DFT results

* MgCN2 (R-3m), strained +0.75% in shear between [11-20] and [1-100]: GW (G0W0 from r2SCAN) theoretical smallest direct gap 6.864 eV
* 4H-ZnS: B3PW91 theoretical smallest direct gap 3.719 eV [experiment: band gap 3.85 eV (4H)]
* Ag2ZnSnS4 (Pc), +1.5% (001) biaxial strain: HSE06 theoretical smallest direct gap 1.807 eV, energy relative to the unstrained cell 2.751 meV/atom, mean in-plane stress, positive in tension 1.259 GPa
* InGa5ScP7 (R3m): HSE06 volume 21.9 Å³ per atom
* Y6NbO12 (R-3): r2SCAN lowest optical phonon at the zone centre (negative if imaginary) 121.5 cm⁻¹
* La3CuSnSe7 (P6_3): r2SCAN lattice constant a 10.77 Å, lattice constant c 6.379 Å, density 5.970 g/cm³, mean distance to the nearest neighbour 2.585 Å, shortest distance from Sn to its first shell of neighbours 2.495 Å, longest distance from Sn to its first shell of neighbours 2.541 Å [experiment: a = 10.721, c = 6.277 Å (hexagonal), density 6.1208 g/cm³ (hexagonal, calculated from X-ray cell)]
* CoPt8 (I4/mmm), at p = 15 GPa: LDA net moment 0.40 μB per atom
* Ba4LiZn (P4/mmm): HSE03+SOC theoretical band gap 0.00 eV
* ScNb2Mn3 (P4/mmm): MACE-MPA-0 (machine-learned potential) volume 15.0 Å³ per atom
* In3AlSbAs3 (Cm): HSE06 mean electron mass 0.04 electron masses
* Si5C3Sn2 (Imm2): HSE06 theoretical band gap 0.00 eV
* Hf2PdAl3 (R-3m): LDA (VWN) density of states within about 0.2 eV of the Fermi level 0.914 states/eV per atom